Simulation summary

## Ta6CrOsRu4 (Immm)
r2SCAN meta-GGA results
maximum distance from Ru to its first-shell neighbors: 3.213 angstrom

## RuPd2NiSi4 (Pm), -1% uniaxial strain along [010]
r2SCAN meta-GGA results
maximum distance from Ru to its first-shell neighbors: 2.514 angstrom
average transverse strain: 0.310 %

## IrRu5 (Cmmm), at 9 GPa
r2SCAN meta-GGA results
maximum distance from Ru to its first-shell neighbors: 2.672 angstrom
(V − V_0)/V_0: -2.447 %

## RuIrO4 (Cmmm)
r2SCAN meta-GGA results
maximum distance from Ru to its first-shell neighbors: 1.988 angstrom

## Mn₂Ru₅RhGa₄ (Cm), biaxial ε_∥ = +3%, (010) plane
DFT (PBEsol) results
remark: not the ground state
maximum distance from Ru to its first-shell neighbors: 3.100 angstrom
out-of-plane strain normal to (010): -2.600 %

## ordered RuAsTe₀.₅Se₀.₅ (P-1), 4 GPa
HSE06 hybrid DFT results
maximum distance from Ru to its first-shell neighbors: 2.865 angstrom
(V − V_0)/V_0: -2.537 %

## RuO4 (C2/c), -2% biaxial strain in the (100) plane
r2SCAN+D3(BJ) results
maximum distance from Ru to its first-shell neighbors: 1.688 angstrom
out-of-plane strain normal to (100): 1.149 %

## RuCo3Si8 (Cmmm), at 8 GPa
r2SCAN meta-GGA results
maximum distance from Ru to its first-shell neighbors: 2.401 angstrom
(V − V_0)/V_0: -3.700 %